Q: What does vdW-DF-C09 give for ordered AlI₀.₅Br₀.₅ (C2/m, monoclinic) (in the Ga₂IBr lattice)?
A: The electron effective mass is 0.58 m0.

Q: What does TASK give for Sr2Hf2ZrO8 (C2/m) (on the lattice of Ba2Hf2ZrO8)?
A: The electron effective mass is 1.32 m0.

Q: What does rVV10 give for C₅H₁₀N₂Te₂ (C2/c, monoclinic) (4 GPa)?
A: The electron effective mass is 1.19 m0.

Task: estimate the WC result for ordered MgCu₂Si₀.₅Ge₀.₅S₃Se (Cm, monoclinic) (15 GPa).
Answer: electron effective mass 0.34 m0

Task: estimate the HISS result for C₁₀H₈As₃O₆Nb (C2, monoclinic).
Answer: electron effective mass 0.89 m0

Q: What does r2SCAN meta-GGA give for ordered AlP₀.₅As₀.₂₅Sb₀.₂₅ (P3m1, trigonal)?
A: The electron effective mass is 0.37 m0.

Task: estimate the DFT-LDA result for ordered Ga₀.₅Al₀.₅N (Cm, monoclinic) (biaxial ε_∥ = -0.75%, (100) plane).
Answer: electron effective mass 0.25 m0

Q: What does HSE06 hybrid DFT give for Ag₃AsS₄ (Pmn2₁, orthorhombic) (applied [100]–[010] shear of +2.25%)?
A: The electron effective mass is 0.21 m0.

Q: What does mTASK give for Sc₃O₄Br (P4/mmm, tetragonal)?
A: The electron effective mass is 1.07 m0.

Task: estimate the HSE12s result for the magnesium silver zirconium selenide MgAg₂ZrSe₄ (I4̄, tetragonal).
Answer: electron effective mass 0.78 m0

Q: What does r2SCAN+rVV10 give for PbBiSbTe₄ (P2₁/m, monoclinic)?
A: The electron effective mass is 0.14 m0.

Task: estimate the r2SCAN meta-GGA result for Cd₃BeSSe₃ (P3m1, trigonal).
Answer: electron effective mass 0.14 m0

Task: estimate the HSE06 hybrid DFT result for CsLiTeBr₄Cl₂ (C2, monoclinic) (2 GPa).
Answer: electron effective mass 0.98 m0

Task: estimate the DFT (PBEsol) result for TlAgCdS2 (P2/c).
Answer: electron effective mass 0.40 m0

Task: estimate the DFT (PBEsol) result for ordered Mg₀.₁₂₅Cd₀.₅Zn₀.₃₇₅S (P3m1, trigonal) (+1.6% strain along [0001], no Poisson relaxation).
Answer: electron effective mass 0.15 m0

Q: What does OFR2 give for γ-PbGe₄O₉ (+3.6% strain along [100], no Poisson relaxation)?
A: The electron effective mass is 1.43 m0.

Q: What does vdW-DF2 give for B₄BiAsSb₂ (Amm2, orthorhombic) (remark: doubtful: the gap is so narrow that the bands may be inverted)?
A: The electron effective mass is 0.18 m0.

Q: What does HSE06 hybrid DFT give for hexagonal LiO (P63/mmc)?
A: The electron effective mass is 0.83 m0.

Q: What does DFT (PBEsol) give for cubic SrSnO₃ (Pm3̄m, cubic) (biaxial ε_∥ = +3%, (111) plane)?
A: The electron effective mass is 0.17 m0.

Task: estimate the HLE17 result for W2HfS5Te (Cm) (remark: doubtful).
Answer: electron effective mass 2.50 m0

Task: estimate the r2SCAN meta-GGA result for the magnesium cadmium zinc telluride Mg₃CdZn₂Te₆ (Cm, monoclinic).
Answer: electron effective mass 0.17 m0

Q: What does r2SCAN meta-GGA give for Ce2HfO6 (P-3m1) (-1% uniaxial strain along [0001]) (remark: doubtful)?
A: The electron effective mass is 4.35 m0.

Q: What does TASK give for Li₂BaSiO₄ (I4̄2m, tetragonal) (biaxial ε_∥ = -1%, (100) plane) (remark: doubtful)?
A: The electron effective mass is 1.41 m0.

Task: estimate the rVV10 result for CTe₂ (Pnma, orthorhombic).
Answer: electron effective mass 0.74 m0

Task: estimate the DFT-LDA result for Mg3Se2Te (P3m1).
Answer: electron effective mass 0.19 m0

Task: estimate the GFN1-xTB (tight binding) result for B₆As₅Sb (Pm, monoclinic) (biaxial ε_∥ = -2%, (100) plane).
Answer: electron effective mass 0.33 m0

Q: What does r2SCAN meta-GGA give for Ga₄AlPN₆ (R3, rhombohedral) (in the Ga₄AlBN₆ lattice)?
A: The electron effective mass is 0.82 m0.

Q: What does rev-vdW-DF2 give for C₂₆H₁₀F₄S₄ (P2₁/c, monoclinic) (1.5 GPa)?
A: The electron effective mass is 3.74 m0.

Task: estimate the mBJ result for ordered Ba₁.₅Sr₀.₅GeO₄ (Amm2, orthorhombic) (applied [100]–[010] shear of +1.5%).
Answer: electron effective mass 0.51 m0

Q: What does DFT (PBEsol) give for ordered W₀.₅Mo₀.₅S₀.₂₅Se₁.₇₅ (P3m1, trigonal) (biaxial ε_∥ = +0.5%, (0001) plane)?
A: The electron effective mass is 0.67 m0.

Task: estimate the r2SCAN meta-GGA result for the cadmium zinc tin oxide CdZnSnO₄ (Pmma, orthorhombic) (-2% [001] uniaxial strain).
Answer: electron effective mass 0.21 m0

Q: What does DFT (PBEsol) give for the sodium iron oxide NaFeO₃ (R3̄, rhombohedral) (remark: doubtful)?
A: The electron effective mass is 4.00 m0.